DFT results

Crystal  Space group  Case  Theory  Result
Mn2FeCoPd2Ni10  I4/mmm, No. 139  -  PET-OMat-S (machine-learned potential)  Hill shear modulus 84.71 GPa; VRH-averaged elastic modulus E 219.6 GPa; frequency of the highest optical mode at Γ in the computed cell 281.8 cm⁻¹; mixing energy relative to MnFePdNi5 and MnCoPdNi5 in the P4/mmm structure 0.387 meV/atom
SnGeRhVTe6  -  sheet  DFT (PBE)  net magnetization 0.20 μB/atom